Computed values

| Crystal | Space group | System | Functional | Remark | Result | measured |
|---|---|---|---|---|---|---|
| eta-phase (Nb3Ni2Si) | - | - | r²SCAN | - | cell volume per atom 14 Å3/atom | - |
| monoclinic Rb3GdMgHfO6 | #5 | - | r²SCAN | - | formation energy per atom -2.7 eV atom⁻¹ | - |
| trigonal Mg10GeTe12 | #143 | - | r²SCAN | - | total magnetic moment per atom 0.0 μB/atom | - |
| cubic KPt63 | #225 | - | r²SCAN | the magnetic order is undecided | maximum local magnetic moment 0.27 μ_B; spontaneous magnetization 0.18 T; absolute value of the spin polarization at EF 16 %; E(lowest non-FM order) − E(FM) 1 meV per magnetic atom | - |
| hexagonal Dy3Ni13B2 | #191 | - | r²SCAN | - | formation energy per atom -0.4 eV atom⁻¹ | - |
| trigonal Rb4V2O7 | #164 | - | r²SCAN | - | shear modulus of elasticity 10 GPa; Young's modulus 25 GPa | - |
| trigonal PbS2 | #164 | - | G₀W₀@r2SCAN (with r2SCAN's spin-orbit coupling added) | - | calculated lowest direct energy gap at the G0W0 level including spin–orbit interaction 0.88 eV; calculated direct QP gap minus fundamental QP gap (G_0W_0, SOC included) 0.08 eV | - |
| orthorhombic LaBO3 | - | neutral oxygen vacancy (VO), μ_O at the O-rich limit | r²SCAN | - | formation enthalpy 6.4 eV | - |
| orthorhombic CdBeTe2 | #33 | - | r2SCAN+rVV10 | - | electron effective mass in the lightest direction 0.19 m0; electron effective mass in the heaviest direction 1.37 m0; energy separation to the next conduction band at the CBM 0.02 eV; smallest splitting between the lowest and next conduction bands near the conduction band minimum 0.00 eV; energy of the lowest opposite-spin conduction state above the conduction band minimum 0.00 eV; effective hole mass mh* along the direction of smallest mass 0.50 m0 | - |
| ZrO2 | P21/m | - | Slack's formula on r2SCAN's elastic constants | - | κ_lat at 300 K from Slack's equation 2.1 W/m-K | ZrO2 (phase not stated): thermal conductivity 0.0195 W/(cm K) (ceramic, 298 K) |
| tetragonal NaSc5Ir4Ag2 | #123 | - | r²SCAN | - | cell volume per atom 18 Å3/atom | - |
| tetragonal Ta4P | #97 | - | r²SCAN | - | total magnetic moment per atom 0.0 μB/atom | - |
| monoclinic LiBaAl3N4 | #8 | - | G₀W₀@r2SCAN | - | calculated smallest vertical QP gap minus fundamental QP gap (G₀W₀ without e–h interaction) 0.07 eV | - |
| rhombohedral Sb2SiTe4 | #166 | - | rev-vdW-DF2 | - | total magnetic moment per atom 0.0 μB/atom | - |
| triclinic LiHg2Cd8RuS12 | #1 | - | r2SCAN+rVV10 | - | formation energy per atom -0.6 eV atom⁻¹ | - |
| La2ThScNi4 | Pm | - | r²SCAN | - | cell volume per atom 20 Å3/atom | - |